Calculated properties

When N_O–Cl_O in m-zirconium dioxide (charge +3, spin 1/2, on the O site with 3 Zr at a mean 2.09 Å and the O site with 3 Zr at a mean 2.09 Å, about C1 symmetry, nucleus: Zr with 7 O at 2.03 to 2.28 Å, 3.1 Å from the atom with the most spin) is calculated with DD-PBE0 on HSE06 geometries (remark: the isotropic part is numerically unsure by about 3 MHz; the isotropic part lacks core polarization), the a_iso(⁹¹Zr) is -19.1 MHz.

We ran RPBE//rev-vdW-DF2 on Al(CH3)Cl adsorbed on the Al-terminated NiAl(100) surface (remark: the same calculation in rev-vdW-DF2 missed its lab check) and found that its formation energy ΔEf with respect to solid aluminum and gaseous CH4, HCl and H2 is -1.48 eV.

When Al on In's site in bixbyite In2O3 (Ia-3) (charge +1, C2 symmetry, local vibrational mode: the highest of 2, mostly of atoms other than the defect's Al, in a phonon gap) is calculated with r2SCAN (remark: its lab check passed, but had no case like this; may lie within the host's longitudinal optical band), the harmonic wavenumber is 273 cm⁻¹.

When aqueous-phase Si–O bond scission in the SiO2 model cluster SiF3-OSiH3 by H2O with the assistance of H2PO4⁻ (3 additional explicit water molecules, 1 M etchant, associative mechanism) is calculated with ωB97M-V/SMD//B3LYP-D4 (remark: this method missed its lab check; another of the molecules may react from a side branch more easily), the ΔG‡ component at 25 °C from the electronic energy in vacuum is 43.3 kJ/mol, the contribution of implicit solvation to the free energy of activation at 25 °C is 11.4 kJ/mol, the contribution of the zero-point energy change to the free energy of activation at 25 °C is -5.1 kJ/mol, the thermal enthalpy part of the Gibbs energy barrier at 25 °C is 0.7 kJ/mol and the ΔG‡ − ΔH‡ at 25 °C (entropic term, −TΔS‡) is -2.5 kJ/mol.